SevenNet-0 (machine-learned potential) predicts that ThNi2H2 [P6/mmm] has a G_H of 30.39 GPa, a Young's modulus (Voigt–Reuss–Hill average) of 85.04 GPa, a second-order elastic constant C11 of 219.6 GPa, a second-order elastic constant C12 of 163.5 GPa, a second-order elastic constant C13 of 80.05 GPa and a second-order elastic constant C33 of 201.5 GPa.
PET-OMAD-S (machine-learned potential) gives HfCu [R-3m] a G_H of 29.54 GPa, a Young's modulus (Voigt–Reuss–Hill average) of 81.11 GPa, a relative total energy (Cm phase taken as zero) of 287.2 meV/atom, a Poisson's ratio ν_H in the Hill approximation of 0.373, a polycrystalline longitudinal elastic wave velocity v_l of 3.519 km s⁻¹ and a transverse acoustic velocity v_T in polycrystalline form of 1.584 km s⁻¹.